Computed values

transition-state theory on RPBE//r²SCAN+rVV10 run on non-crystalline SiO2 with 4.1 F atoms per square nanometre, ligand transfer F* + SiCl(CH3)3 → Cl* + SiF(CH3)3, which hands Cl to a top Si atom (originally bonded to 3 O and 1 F), simulation cell with a 1.45 nm² cross-section parallel to the surface (remark: r2SCAN+rVV10 missed its lab check on barriers; one patch of a glass that a learned potential made; the surface is metastable, as it has a lower form) finished: log10 of the reaction rate per free site (s⁻¹) from the gas at 1 Torr and 150 °C = -28.3, log10 of the reaction rate per free site (s⁻¹) from the gas at 1 Torr and 250 °C = -22.9, log10 of the reaction rate per free site (s⁻¹) from the gas at 1 Torr and 350 °C = -19.1
transition-state theory on rev-vdW-DF2//r²SCAN+rVV10 run on otherwise H-terminated Si(001)-(2×1) with rebonded SB steps, reaction GeCl4(g) → GeCl3* + Cl* (dissociative adsorption) at the two atoms of the upper terrace's last dimer (bare Si and bare Si), cell cross-section 4.73 nm² parallel to the surface (remark: r2SCAN+rVV10 missed its lab check on barriers) finished: log10 of the reaction rate per free site in s⁻¹ from the gas at 1 Torr and 400 °C = 2.8, log10 of the reaction rate per free site in s⁻¹ from the gas at 1 Torr and 600 °C = 2.6, log10 of the reaction rate per free site in s⁻¹ from the gas at 1 Torr and 800 °C = 2.5, log10 of the reaction rate per free site in s⁻¹ from the gas at 1 Torr and 1000 °C = 2.5, log10[k(400 °C)/s⁻¹], starting from the adsorbed state = 11.2, log10[k(600 °C)/s⁻¹], starting from the adsorbed state = 11.4
transition-state theory on r²SCAN+rVV10 run on Ge(111), with one H on each top Ge atom, etch step (*Ge)GeBr3 + HCl(g) → *GeH + GeBr3Cl(g) (HCl breaking the last Ge-Ge back bond), 1.25 nm² cell (remark: this method missed its lab check on barriers; a barrierless path may exist) finished: log10 of the reaction rate per free site in s⁻¹ from the gas phase at 1 Torr and 25 °C = -31.0, log10 of the reaction rate per free site in s⁻¹ from the gas phase at 1 Torr and 250 °C = -16.4, log10 of the reaction rate per free site in s⁻¹ from the gas phase at 1 Torr and 600 °C = -8.5, log base 10 of the per-second reaction rate constant of the adsorbed species at 25 °C = -25.8, log base 10 of the per-second reaction rate constant of the adsorbed species at 250 °C = -9.7